First-principles data

NiI2 on the Ni/Si-terminated NiSi(010) surface (b < a < c setting); RPBE//rev-vdW-DF2 (remark: the same calculation in rev-vdW-DF2 missed its lab check); chemisorption or physisorption energy (negative if bound): -3.00 eV; formation energy relative to Ni(s), HI(g) and H2(g): -2.60 eV
amorphous In-Zn oxide (In:Zn = 1:5), O atom (bonded to 4 Zn; 2.49 Å from the defect) at an O vacancy holding one H (charge -1; as H on metal; the missing O was bonded to 4 Zn; nearest metals Zn at 1.9 Å, Zn at 1.9 Å, Zn at 2.0 Å, Zn at 2.5 Å and In at 3.0 Å); HSE06 on r2SCAN geometries (remark: such values missed their lab check; a learned potential made the glass; it may ionize in a larger cell; metals trap two of the electrons, and in HSE06 such forms are almost never as stable as charge +1); C_Q(¹⁷O): 1.65 MHz